Crystal; Symmetry; Functional; Result
Ba5Zn intermetallic; P4/mmm, tetragonal; DFT (r2SCAN); "⟨q_Bader⟩(Ba) 0.29 e; ⟨q_Bader⟩(Zn) -1.47 e"
PaIrAl5 intermetallic; P4/mmm, tetragonal; DFT (r2SCAN); "⟨q_Bader⟩(Pa) 0.84 e; ⟨q_Bader⟩(Ir) -5.04 e; ⟨q_Bader⟩(Al) 0.84 e"
B2 ErCd; -; DFT (r2SCAN); "⟨q_Bader⟩(Er) 1.40 e; ⟨q_Bader⟩(Cd) -1.40 e"
hafnium niobium ruthenium boride (Hf3Nb3Ru10B4); Amm2, orthorhombic; DFT (r2SCAN); "⟨q_Bader⟩(Hf) 1.75 e; ⟨q_Bader⟩(Nb) 1.28 e; ⟨q_Bader⟩(Ru) -0.78 e; ⟨q_Bader⟩(B) -0.33 e"
scandium oxide (Sc5O6); C2/m, monoclinic; DFT (r2SCAN); "⟨q_Bader⟩(Sc) 1.79 e; ⟨q_Bader⟩(O) -1.50 e"
Ta2S8I; I422, tetragonal; r2SCAN+rVV10; "⟨q_Bader⟩(Ta) 1.96 e; ⟨q_Bader⟩(S) -0.45 e; ⟨q_Bader⟩(I) -0.33 e"
CsLuFeO3; Cmcm; r2SCAN+U; "⟨q_Bader⟩(Cs) 0.84 e; ⟨q_Bader⟩(Lu) 2.13 e; ⟨q_Bader⟩(Fe) 1.26 e; ⟨q_Bader⟩(O) -1.41 e"
Ca2Cr(PO4)2·2H2O; P-1; r2SCAN+U; "⟨q_Bader⟩(Ca) 1.66 e; ⟨q_Bader⟩(Cr) 1.54 e; ⟨q_Bader⟩(H) 0.65 e; ⟨q_Bader⟩(P) 3.86 e; ⟨q_Bader⟩(O) -1.52 e"
calcium rhodium phosphide (CaRh6P4); P-6m2, hexagonal; DFT (r2SCAN); "⟨q_Bader⟩(Ca) 1.39 e; ⟨q_Bader⟩(Rh) -0.10 e; ⟨q_Bader⟩(P) -0.19 e"
MnFeCo2; P4/mmm; DFT (r2SCAN); "⟨q_Bader⟩(Mn) 0.45 e; ⟨q_Bader⟩(Fe) 0.28 e; ⟨q_Bader⟩(Co) -0.37 e"
Ti6AuIn; Pm-3; DFT (r2SCAN); "⟨q_Bader⟩(Ti) 0.71 e; ⟨q_Bader⟩(Au) -2.53 e; ⟨q_Bader⟩(In) -1.71 e"
Mg2AgSn intermetallic; P4/mmm, tetragonal; DFT (r2SCAN); "⟨q_Bader⟩(Mg) 1.53 e; ⟨q_Bader⟩(Ag) -1.82 e; ⟨q_Bader⟩(Sn) -1.23 e"
GdPoI; Pmmn, orthorhombic; r2SCAN+rVV10; "⟨q_Bader⟩(Gd) 1.75 e; ⟨q_Bader⟩(Po) -1.10 e; ⟨q_Bader⟩(I) -0.65 e"
cesium niobium indium arsenide (Cs12NbIn6As9); P-1, triclinic; r2SCAN+rVV10; "⟨q_Bader⟩(Cs) 0.70 e; ⟨q_Bader⟩(Nb) 1.25 e; ⟨q_Bader⟩(In) 0.27 e; ⟨q_Bader⟩(As) -1.25 e"
strontium sulfide (Sr6S5); C2/m, monoclinic; r2SCAN+rVV10; "⟨q_Bader⟩(Sr) 1.44 e; ⟨q_Bader⟩(S) -1.55 e"
titanium nickel boride (Ti2Ni21B6); Fm-3m, cubic; DFT (r2SCAN); "⟨q_Bader⟩(Ti) 1.53 e; ⟨q_Bader⟩(Ni) -0.06 e; ⟨q_Bader⟩(B) -0.28 e"